Computed values

optB88-vdW on rev-vdW-DF2 geometries predicts that an ordered monolayer of the phosphonic acid C6H2F5O3P (R-PO(OH)2 → RPO3H* + ½ H2, R = pentafluorophenyl) on (111) face of bare aluminum (3.63 molecules per nm², 2 per cell) (remark: this kind of calculation missed its lab check; such changes were mostly too negative; noisy by about 0.05 eV; a thicker slab binds a little more weakly) has a change in work function on coating of -0.16 eV.
r²SCAN+rVV10 on rev-vdW-DF2 geometries predicts that an ordered monolayer of the carboxylic acid C13H10O2 (R-COOH → RCOO* + ½ H2, R = biphenyl-4-yl) on bare Au(111) (3.43 molecules per nm², 1 per cell) (remark: this kind of calculation missed its lab check; such changes were mostly too negative; without the herringbone reconstruction) has a change in work function on coating of -0.53 eV.
optB88-vdW on rev-vdW-DF2 geometries gives an ordered monolayer of the thiol C4H10S (R-SH → RS* + ½ H2, R = butyl) on uncoated beta-Mo2N(001) (5.54 molecules per nm², 1 per cell) (remark: this kind of calculation missed its lab check; r2SCAN+rVV10's magnetism here may be an artefact; such changes were mostly too negative; noisy by about 0.05 eV) a change in work function on coating of -1.35 eV.
r²SCAN+rVV10 on rev-vdW-DF2 geometries gives an ordered monolayer of the thiol C11H25NS (R-SH → RS* + ½ H2, R = 11-aminoundecyl) on (111) face of bare platinum (3.75 molecules per nm², 1 per cell) (remark: this kind of calculation missed its lab check; such changes were mostly too negative) a change in work function on coating of -1.88 eV.
r²SCAN+rVV10 on rev-vdW-DF2 geometries gives an ordered monolayer of the sulfonic acid C18H38O3S (R-SO3H → RSO3* + ½ H2, R = octadecyl) on (111) face of bare rhodium (4.6 molecules per nm², 2 per cell) (remark: this kind of calculation missed its lab check; such changes were mostly too negative) a change in work function on coating of -1.28 eV.
optB88-vdW on rev-vdW-DF2 geometries predicts that an ordered monolayer of the carboxylic acid C12H24O2 (R-COOH → RCOO* + H*, R = undecyl, H* on a surface anion) on bare GaN(10-10) (4.06 molecules per nm², 2 per cell) (remark: this kind of calculation missed its lab check; such changes were mostly too negative) has a change in work function on coating (the step in the vacuum level, with no band bending) of -0.83 eV.
rev-vdW-DF2 gives an ordered monolayer of the carboxylic acid C5H10O2 (R-COOH → RCOO* + H*, R = butyl, H* on a surface anion) on bare m-ZrO2(001) surface (3.73 molecules per nm², 1 per cell) (remark: this kind of calculation missed its lab check; such changes were mostly too negative; the surface may rebuild to a lower form; includes a rearrangement of the surface) a change in work function on coating (the step in the vacuum level, with no band bending) of -1.52 eV.
BEEF-vdW on rev-vdW-DF2 geometries predicts that an ordered monolayer of the sulfonic acid C8H18O3S (R-SO3H → RSO3* + H*, R = octyl, H* on a surface anion) on bare β-Ga2O3(010) (2.91 molecules per nm², 2 per cell) (remark: this kind of calculation missed its lab check; such changes were mostly too negative) has a change in work function on coating (the step in the vacuum level, with no band bending) of -0.43 eV.
BEEF-vdW on rev-vdW-DF2 geometries predicts that an ordered monolayer of the thiol C12H26S (R-SH → RS* + ½ H2, R = dodecyl) on bare ZrN(100) surface (3.82 molecules per nm², 2 per cell) (remark: this kind of calculation missed its lab check; such changes were mostly too negative) has a change in work function on coating of 1.01 eV.
rev-vdW-DF2 predicts that an ordered monolayer of the aminosilane C16H37NSi (O-H* + R-SiMe2(NMe2) → O-SiMe2R* + HNMe2, R = dodecyl) on OH-saturated 4H-SiC(0001), each outermost Si carrying one OH (2.04 molecules per nm², 1 per cell) (remark: this kind of calculation missed its lab check; on the hexagonally stacked one of this polytype's two terraces; such changes were mostly too negative; the uncoated slab has two close forms, which differ in work function) has a change in work function on coating (the step in the vacuum level, with no band bending) of 0.06 eV.
r²SCAN+rVV10 on rev-vdW-DF2 geometries predicts that an ordered monolayer of the thiol C12H26S (R-SH → RS* + ½ H2, R = dodecyl) on (110) face of bare niobium (5.21 molecules per nm², 2 per cell) (remark: this kind of calculation missed its lab check; such changes were mostly too negative) has a change in work function on coating of -2.46 eV.
BEEF-vdW on rev-vdW-DF2 geometries gives an ordered monolayer of the carboxylic acid C7H5F9O2 (R-COOH → RCOO* + H*, R = 1H,1H,2H,2H-perfluorohexyl, H* on a surface anion) on bare m-HfO2(-111) surface (2.29 molecules per nm², 1 per cell) (remark: this kind of calculation missed its lab check; such changes were mostly too negative) a change in work function on coating (the step in the vacuum level, with no band bending) of -0.30 eV.
rev-vdW-DF2 gives an ordered monolayer of the carboxylic acid C7H5F9O2 (R-COOH → RCOO* + H*, R = 1H,1H,2H,2H-perfluorohexyl, H* on a surface anion) on Al2O3(0001) (α phase, clean surface) (2.56 molecules per nm², 1 per cell) (remark: this kind of calculation missed its lab check; such changes were mostly too negative; includes a rearrangement of the surface) a change in work function on coating (the step in the vacuum level, with no band bending) of -0.64 eV.
BEEF-vdW on rev-vdW-DF2 geometries predicts that an ordered monolayer of the phosphonic acid C4H11O3P (R-PO(OH)2 → RPO3H* + ½ H2, R = butyl) on bare RuAl(110) (3.19 molecules per nm², 2 per cell) (remark: this kind of calculation missed its lab check; r2SCAN+rVV10's magnetism here may be an artefact; such changes were mostly too negative) has a change in work function on coating of -1.25 eV.
BEEF-vdW on rev-vdW-DF2 geometries predicts that an ordered monolayer of the alkyne C14H26 (C-H* + R-C≡CH → C-CH=CHR*, R = dodecyl) on diamond(111), with one H on each top C atom (5.21 molecules per nm², 2 per cell) (remark: this kind of calculation missed its lab check; such changes were mostly too negative) has a change in work function on coating (the step in the vacuum level, with no band bending) of -0.39 eV.
rev-vdW-DF2 predicts that an ordered monolayer of the phosphonic acid C4H11O3P (R-PO(OH)2 → RPO3H* + ½ H2, R = butyl) on unpassivated θ-TaN(0001), Ta-terminated (3.84 molecules per nm², 2 per cell) (remark: this kind of calculation missed its lab check; such changes were mostly too negative; a head's P has sunk onto the metal, so it's no plain phosphonate; a proton has passed between the heads, so the equation gives their average form) has a change in work function on coating of -2.13 eV.
BEEF-vdW on rev-vdW-DF2 geometries predicts that an ordered monolayer of the aminosilane C10H17NSi (O-H* + R-SiMe2(NMe2) → O-SiMe2R* + HNMe2, R = phenyl) on hydroxylated wurtzite ZnO(0001), with 5.6 bridging OH per nm² (2.22 molecules per nm², 2 per cell) (remark: this kind of calculation missed its lab check; the polar slab has an unscreened field; such changes were mostly too negative) has a change in work function on coating (the step in the vacuum level, with no band bending) of 0.70 eV.
BEEF-vdW on rev-vdW-DF2 geometries predicts that an ordered monolayer of the phosphonic acid C4H11O3P (R-PO(OH)2 → RPO3H* + H*, R = butyl, H* on a surface anion) on bare tetragonal SrTiO3(001), TiO2-ended (2.2 molecules per nm², 2 per cell) (remark: this kind of calculation missed its lab check; such changes were mostly too negative) has a change in work function on coating (the step in the vacuum level, with no band bending) of -0.62 eV.
r²SCAN+rVV10 on rev-vdW-DF2 geometries gives an ordered monolayer of the thiol C8H18S (R-SH → RS* + ½ H2, R = octyl) on (110) face of bare tungsten (3.54 molecules per nm², 1 per cell) (remark: this kind of calculation missed its lab check; such changes were mostly too negative) a change in work function on coating of -1.91 eV.
rev-vdW-DF2 predicts that an ordered monolayer of the sulfonic acid C6H6O3S (R-SO3H → RSO3* + H*, R = phenyl, H* on a surface anion) on bare RuO2(110) surface (3.4 molecules per nm², 2 per cell) (remark: this kind of calculation missed its lab check; r2SCAN+rVV10's magnetism here may be an artefact; such changes were mostly too negative; without spin, though the layer may be magnetic) has a change in work function on coating of -0.87 eV.
r²SCAN+rVV10 on rev-vdW-DF2 geometries gives an ordered monolayer of the thiol C6H5F9S (R-SH → RS* + ½ H2, R = 1H,1H,2H,2H-perfluorohexyl) on (110) face of bare tantalum (2.61 molecules per nm², 1 per cell) (remark: this kind of calculation missed its lab check; such changes were mostly too negative) a change in work function on coating of -1.08 eV.
optB88-vdW on rev-vdW-DF2 geometries predicts that an ordered monolayer of the thiol C7H8S (R-SH → RS* + H*, R = benzyl, H* on a surface anion) on bare AlN(10-10) surface (4.32 molecules per nm², 2 per cell) (remark: this kind of calculation missed its lab check; such changes were mostly too negative) has a change in work function on coating (the step in the vacuum level, with no band bending) of -0.32 eV.
r²SCAN+rVV10 on rev-vdW-DF2 geometries predicts that an ordered monolayer of the amine C8H19N (R-NH2 → RNH2*, R = octyl) on bare Ag(111) (3.97 molecules per nm², 2 per cell) (remark: this kind of calculation missed its lab check; such changes were mostly too negative; not every molecule is bonded to the surface) has a change in work function on coating of -1.68 eV.
BEEF-vdW on rev-vdW-DF2 geometries gives an ordered monolayer of the phosphonic acid C8H19O3P (R-PO(OH)2 → RPO3H* + ½ H2, R = octyl) on bare tetragonal W2N(001), of the β-Mo2N type (3.64 molecules per nm², 2 per cell) (remark: this kind of calculation missed its lab check; such changes were mostly too negative) a change in work function on coating of -1.91 eV.